We ran rev-vdW-DF2 on the dissociation step Rh(CH2CHCH2)3(ad) → Rh(CH2CHCH2)2(ad) + CH2CHCH2(ad) on Rh(111) precovered with 1.9 × 10¹⁴ CH2CHCH2/cm² (simulation cell of 1.57 nm² in the surface plane) (remark: the barrier may be far too high, as the path may not begin at the reactant's lowest pose; DFT didn't follow the whole path) and found that its Rh-C distance in the transition state (breaking bond) is 2.45 Å, its magnitude of the transition state's imaginary frequency (rigid slab) is 5 cm-1, its net Bader charge on the adsorbate in the transition state is 0.09 e and its zero-point correction to the forward barrier is 0.07 eV.